DFT results

Cd2Zn3S2Se3 (space group Imm2), +1.5% biaxial strain in the (001) plane; CHGNet 0.3.0+D3(BJ) (machine-learned potential); energy relative to the unstrained cell: 1.311 meV/atom; mean in-plane stress, positive in tension: 0.568 GPa
sphalerite-type cadmium telluride, under uniaxial strain of +1.5% in the [110] direction; SCAN+rVV10; energy relative to the unstrained cell: 0.534 meV/atom; uniaxial stress, positive in tension: 0.416 GPa
ZrSi2CGe2 (space group Imm2), +1.5% biaxial strain in the (100) plane; HISS (remark: doubtful); energy relative to the unstrained cell: 7.014 meV/atom
magnesium metasilicate ilmenite, under +6.75% shear between [11-20] and [0001]; r2SCAN+D3(BJ); energy relative to the unstrained cell: 14.27 meV/atom; shear stress: 7.771 GPa
Hf2S2Se4Zr (space group C2/m), (001) in-plane biaxial strain of -1%; rev-vdW-DF2; energy relative to the unstrained cell: 1.169 meV/atom; mean in-plane stress, positive in tension: -0.797 GPa
Al4GaInP6 (space group P3m1), (0001) in-plane biaxial strain of -3%; MS0; energy relative to the unstrained cell: 23.89 meV/atom; mean in-plane stress, positive in tension: -6.297 GPa
carbon (space group R-3m), under uniaxial strain of +3.6% in the [0001] direction; vdW-DF-C09; energy relative to the unstrained cell: 1.936 meV/atom; uniaxial stress, positive in tension: 1.759 GPa
Ba3SrNb2O9 (space group P-3m1), +2% uniaxial strain along [11-20]; MACE-MPA-0 (machine-learned potential); energy relative to the unstrained cell: 2.616 meV/atom; uniaxial stress, positive in tension: 2.531 GPa
Rb4SeTe (space group R-3m), -3.6% biaxial strain in the (11-20) plane; vdW-DF3-opt1; energy relative to the unstrained cell: 8.738 meV/atom; mean in-plane stress, positive in tension: -0.880 GPa
aluminum selenide (space group Cc), +2% equibiaxial strain in (001), other strain components zero; PBEsol+D3(BJ); energy relative to the unstrained cell: 4.923 meV/atom; mean in-plane stress, positive in tension: 1.611 GPa
B3 beryllium sulfide, (110) in-plane biaxial strain of +1%; r2SCAN meta-GGA; energy relative to the unstrained cell: 2.013 meV/atom; mean in-plane stress, positive in tension: 2.203 GPa
ordered Mg0.5Zn0.5Te (space group P-4m2), under uniaxial strain of +1.2% in the [001] direction; PBEsol+D3(BJ); energy relative to the unstrained cell: 0.426 meV/atom; uniaxial stress, positive in tension: 0.398 GPa
SO2 (space group P212121), +1.5% shear strain between [001] and [010]; r2SCAN+D3(BJ); energy relative to the unstrained cell: 0.109 meV/atom; shear stress: 0.134 GPa
hexagonal GePd2, (0001) in-plane biaxial strain of +3%; SevenNet-l3i5 (machine-learned potential); energy relative to the unstrained cell: 3.488 meV/atom; mean in-plane stress, positive in tension: 1.080 GPa
In4AsPBi2 (space group I-4), +1.5% biaxial strain in the (001) plane, other dimensions held; HSE06 hybrid DFT; energy relative to the unstrained cell: 3.686 meV/atom; mean in-plane stress, positive in tension: 1.166 GPa
Ag2Se3Si (space group P2_1/c), under uniaxial strain of -3.6% in the [010] direction; r2SCAN meta-GGA; energy relative to the unstrained cell: 4.062 meV/atom; uniaxial stress, positive in tension: -1.473 GPa